Calculated properties

Calculations on an O atom (of a hydroxyl; neighbours In at 2.10 Å (which has 5 O), In at 2.10 Å (6 O); H at 0.990 Å; 0.99 Å from the defect) at interstitial H (charge +1; as a hydroxyl; nearest metals Ga at 2.5 Å, In at 2.7 Å, In at 2.7 Å, In at 2.8 Å and Zn at 3.1 Å) in a-InGaZnO4 at a low density of 5.53 g/cm³ with r²SCAN with a full core hole (remark: such values missed their lab check; a learned potential made the glass) yield a shift of the onset of the O K-edge absorption (relative to the same atom without the defect) of 1.14 eV and a shift of the centroid of the O K-edge absorption (relative to the same atom without the defect) of 1.18 eV.